DFT results

the reaction Mo((CH3)3CN)2(N(CH3)2)2* + H* → Mo((CH3)3CN)2(N(CH3)2)* + HN(CH3)2* on Si-terminated hexagonal MoSi2(10-11) by r2SCAN+rVV10//rev-vdW-DF2 (remark: the same calculation in rev-vdW-DF2 missed its lab check; a much lower path may exist; only an estimate, as no saddle converged) -> Ea relative to separately adsorbed reactants 1.72 eV
GaN, Ir dopant on a Ga site (Ir_Ga), charge 0, spin 1, about Cs symmetry, nucleus: Ir with 4 N at 2.02 to 2.13 Å, part of the defect and with the most spin by r2SCAN on HSE06 geometries -> N↑ − N↓ in the atom's Voronoi cell 1.196 electrons
monoclinic ZrO2, Ti-O pair (Ti_Zr–O_i), charge -2, atom: Zr with 8 O at 2.07 to 2.40 Å, 2.1 Å from the defect by PBEsol ΔSCF on r2SCAN geometries (remark: such values missed their lab check, which had only other elements) -> Zr 3d binding energy shift with respect to the pristine bulk -0.56 eV
C (space group Fd-3m, No. 227), Mo at a substitutional site (Mo_C), charge +1, spin 1/2, about C2v symmetry, nucleus: C with 3 C at 1.50 to 1.52 Å and 1 Mo at 1.85 Å, 1.85 Å from the atom with the most spin, mean of 2 alike by HSE06 -> smallest-magnitude principal component of the carbon-13 HFC tensor -12.9 MHz, middle principal component of the carbon-13 HFC tensor (ordered by magnitude) -13.8 MHz, ¹³C hyperfine tensor eigenvalue with the largest absolute value -15.7 MHz, core-polarization contribution to the ¹³C isotropic hyperfine coupling constant 2.61 MHz
AlN, Ca-Mg pair (Ca_Al–Mg_Al), charge +1, spin 3/2, about Cs symmetry, nucleus: N with 3 Al at 1.90 to 1.95 Å and 1 Ca at 2.23 Å, 3.76 Å from the atom with the most spin, mean of 2 alike by HSE06 (remark: a state with opposed spins is lower; the ground state is unsure) -> isotropic ¹⁴N hfcc 7.56 MHz, axial part b of the ¹⁴N hyperfine interaction (A∥ = a_iso + 2b) 11.8 MHz, ¹⁴N nuclear quadrupole coupling constant 5.26 MHz, quadrupole asymmetry parameter 0.01, N↑ − N↓ in the atom's Voronoi cell 0.749 electrons, l = 0 projected spin population in the atom's PAW sphere 0.018 electrons
attack of H3PO4(aq) that breaks the Si–N bond of SiF3-N(SiH3)2 (a cluster representing silicon nitride), 1 M etchant, 2 more waters treated explicitly, associative channel by ωB97M-V/C-PCM//B3LYP-D4 (remark: this method missed its lab check) -> G(reactant complex) − G(separated reactants) at 25 °C 30.3 kJ mol⁻¹, free energy of the Si–O bond-forming transition state TS1 relative to the isolated reactants at 25 °C 37.1 kJ mol⁻¹, Gibbs free energy of the first intermediate (adduct) relative to the separated reactants at 25 °C 31.2 kJ mol⁻¹, Gibbs energy ΔG of the 2nd intermediate (addition complex) relative to the infinitely separated reactants at 25 °C 27.1 kJ mol⁻¹, free energy of the third transition state (2 hydrogen transfers) relative to the isolated reactants at 25 °C 32.2 kJ mol⁻¹, G(INT3, adduct) − G(separated reactants) at 25 °C 13.9 kJ mol⁻¹
2H-MoTe2 (P63/mmc) with N on 2.08% of the Te sites (5.4×10²⁰ cm⁻³), bulk layered crystal, periodic array of neutral dopants, at the undoped r2SCAN+rVV10 lattice, no spin-orbit coupling by r2SCAN on r2SCAN+rVV10 geometries (remark: not checked against measurements; its carriers are neither clearly free nor bound) -> ΔE on doping of the lowest split CBM level (minority spin) 0.028 eV, spectral weight of the lowest level of the split conduction band edge (minority spin) 50 %, doping-induced energy shift of the second-lowest CBM sublevel, minority spin 0.129 eV, host CBM character of the second-lowest CBM-derived minority-spin level 31 %
amorphous In-Zn mixed oxide with a molar In-to-Zn ratio of 1:3, Zn atom (bonded to 4 O; 3.96 Å from the defect) at interstitial H (charge +1; as a hydroxyl; nearest metals Zn at 2.4 Å, Zn at 2.5 Å, Zn at 2.7 Å, In at 2.8 Å and Zn at 3.0 Å) by r2SCAN (remark: not checked against measurements; a learned potential made the glass; without the cell's charged background, about 0.2 eV higher per unit of positive charge; with the core hole its sign may differ) -> Zn 1s binding energy shift in the initial-state approximation, relative to the Zn mean in the pristine film -0.04 eV, Zn 1s binding energy shift in the initial-state approximation, relative to the same atom without the defect 0.02 eV
zinc-blende GaAs (space group F-43m), Co on Ga's site, charge -1, spin 3/2, about Td symmetry, nucleus: Ga with 4 As at 2.43 to 2.46 Å, 3.98 Å from the atom with the most spin, mean of 12 alike by r2SCAN on HSE06 geometries (remark: the isotropic part lacks core polarization; in a test radical the isotropic part was over 25% off the all-electron value) -> A_iso(⁶⁹Ga) 12.3 MHz, axial hyperfine coupling constant b of ⁶⁹Ga (with A∥ = a + 2b) 0.89 MHz
rhombohedral Sb2Te3 (space group R-3m), Cd on Sb's site by HSE06 + a hydrogenic model with r2SCAN's band mass (remark: an unsure finite-size correction; spin-orbit coupling matters here, and is left out; this method missed its lab check) -> (0/−) thermodynamic transition level above the valence band edge 0.00 eV, (0/−) thermodynamic transition level below the conduction band edge 0.47 eV
amorphous Ga-Zn mixed oxide with a molar Ga-to-Zn ratio of 1:1, Ga atom (bonded to 4 O; 3.02 Å from the defect) at interstitial H (charge +1; as a hydroxyl; nearest metals Ga at 2.4 Å, Zn at 2.4 Å, Ga at 3.0 Å, Zn at 3.1 Å and Zn at 3.5 Å) by r2SCAN (remark: such values missed their lab check; a learned potential made the glass; the sign means little, as η is near 1) -> ⁷¹Ga C_Q -12.0 MHz, η (EFG) 0.94
adsorbate-free rutile-type GeO2(110), ordered monolayer of the thiol C10H5F17S (R-SH → RS* + H*, R = 1H,1H,2H,2H-perfluorodecyl, H* on a surface anion), grafting density 2.8 molecules/nm², 1 per simulation cell by rev-vdW-DF2 (remark: this kind of calculation missed its lab check; sensitive to the slab's thickness) -> film thickness from the topmost atom of the uncoated substrate to the topmost atom of the monolayer, ignoring hydrogen 11.6 angstrom
interstitial H near the HfO2/Ga-terminated GaAs(001) interface, 4.4 Å into the amorphous HfO2 from interface 2, the lower cation-terminated (001) face of GaAs against HfO2, bonded to 1 O at charge +1, bonded to 2 Hf at charge -1 by TASK (remark: one site in one model; shallow levels aren't counted; includes a wider rearrangement of the stack) -> sole stable charge state within the GaAs band gap 1 e
AlF2I/D0_23-ZrAl3(110) (Al-terminated) by detailed balance with unit sticking on rev-vdW-DF2 (remark: this method missed its lab check on binding energies) -> log10 of the thermal desorption rate constant k_des in s⁻¹ at 200 °C -7.5, log10 of the thermal desorption rate constant k_des in s⁻¹ at 300 °C -3.2, log10 of the thermal desorption rate constant k_des in s⁻¹ at 400 °C -0.2
decomposition of the OH adsorbate to H and O adatoms on mixed Co/Si-terminated CoSi2(110) by harmonic transition-state theory on r2SCAN+rVV10//rev-vdW-DF2 (remark: the same calculation in rev-vdW-DF2 missed its lab check on barriers) -> log10 of the rate constant of the forward reaction in s⁻¹ at 200 °C 4.7, log10 of the rate constant of the forward reaction in s⁻¹ at 300 °C 6.1, log10 of the rate constant of the forward reaction in s⁻¹ at 400 °C 7.1, log10 of the backward rate constant in site⁻¹ s⁻¹ at 300 °C and unit coverages 0.1
diamond-cubic Ge (space group Fd-3m), Cu on Ge's site, at the measured lattice, charge -2, spin 1/2, about Cs symmetry, nucleus: Cu with 4 Ge at 2.30 to 2.35 Å, part of the defect, 2.35 Å from the atom with the most spin by DD-PBE0 on HSE06 geometries (remark: transition-metal guests' couplings missed their lab check; probably depends on the cell's size; sensitive to the k-mesh; much of the isotropic part may be the PAW potential's error; rough, as it's sensitive to the k-mesh; the orbital term is left out, and may be large) -> Fermi contact contribution to the ⁶³Cu hyperfine coupling -19.3 MHz
bixbyite In2O3 (space group Ia-3), Ga on In's site next to Ga on In's site, in its lowest form at each charge by r2SCAN (remark: the pair may not be bound; one charge would lose its carrier to a band; not checked against measurements) -> (+/0) thermodynamic transition level above the valence band edge -0.06 eV, pressure coefficient of ε(+1/0) − EV -13 meV/GPa, pressure coefficient of the depth of the (+1/0) charge transition level below the conduction band edge 47 meV/GPa
α-AlF3(11-20), top Al atom (originally bonded to 5 F) carrying 2 CO, surface unit cell of 1.39 nm² by r2SCAN+rVV10 (remark: a state may be metastable) -> Bader charge on Al 2.62 e, sum of the Bader charges of the ligands 0.02 e, outward displacement of the Al atom 0.00 angstrom, shortest bond distance from the Al atom to the surface 1.74 angstrom, number of bonds still linking the Al atom to the surface 4
H abstraction from BH3* forming BH2* and H* on Ru(10-15) functionalized with 1.8 acac per nm², 1.69 nm² cell, acac: acetylacetonate by rev-vdW-DF2 (remark: this method missed its lab check on clean surfaces' barriers; the barrier may be too high, as the path starts above the reactants' lowest state) -> activation energy from the adsorbed reactant 0.39 eV, reverse activation energy relative to the separately adsorbed products 1.12 eV
AlClI2(ads) → AlClI(ads) + I(ads) on Al-terminated NiAl(100) by harmonic transition-state theory on r2SCAN+rVV10//rev-vdW-DF2 (remark: the same calculation in rev-vdW-DF2 missed its lab check on barriers; no saddle, as the path falls straight to the products) -> log10 of the rate constant of the forward reaction in s⁻¹ at 200 °C 13.0, log10 of the rate constant of the forward reaction in s⁻¹ at 300 °C 13.1, log10 of the rate constant of the forward reaction in s⁻¹ at 400 °C 13.0, log10 of the backward rate constant in site⁻¹ s⁻¹ at 300 °C and unit coverages 11.2, log10 of the reactive sticking coefficient at 300 °C 0.0
gas-phase ligand exchange Cu(acac)2 + SiCl4 → Cu(acac)Cl + SiCl3OC(CH3)(CHC(CH3)(O)), acac: acetylacetonate by ωB97X-D3(BJ) -> ΔS_rxn at 298 K and 1 bar 29.5 J/(mol K), ΔZPE of reaction 1.2 kJ mol⁻¹
product-side complex on the gas-phase ligand-exchange pathway from RhCl3 + SiH2Cl2 to RhHCl2 + SiHCl3, 2S+1 = 1 by ωB97X-D3(BJ) -> d(Rh–Cl) for the bond broken by the reaction 2.51 angstrom, Rh–Cl Mayer BO (bond cleaved in the reaction) 0.37, d(Si–H) for the bond broken by the reaction 2.58 angstrom, Si–H Mayer BO (bond cleaved in the reaction) 0.03, separation of the rhodium and hydrogen atoms between which the reaction forms a bond 1.49 angstrom, Mayer bond order for the rhodium–hydrogen bond established in the course of the reaction 0.92
amorphous Ga-Zn mixed oxide with a molar Ga-to-Zn ratio of 2:1, Ga atom (bonded to 4 O; 2.85 Å from the defect) at interstitial H (charge -1; as a hydroxyl; nearest metals Ga at 2.4 Å, Ga at 2.4 Å, Ga at 2.6 Å, Ga at 2.9 Å and Ga at 3.0 Å) by r2SCAN (remark: such values missed their lab check; a learned potential made the glass; metals trap two of the electrons; includes a lasting rearrangement of the glass) -> ⁷¹Ga C_Q 18.1 MHz, η (EFG) 0.24
initially bare amorphous HfO2, with O replaced by 2 Cl at 0.8 per nm², recoil ejection of HfCl from the surface, single trajectory, E_recoil = 20.46 eV, HfCl with its bridging ligands kicked collectively along the outward normal, 5 Hf–O + 1 Cl–Hf bonds to the surface, Hf depth 1.50 Å below the top atom, cell area 1.19 nm², 0 K, leaving fragment = kicked atoms + ligands still attached − any lost by r2SCAN molecular dynamics (remark: a learned potential made the glass) -> peak retarding force on the leaving fragment 6.70 eV/Å, rise of the departing fragment at the greatest force 2.94 angstrom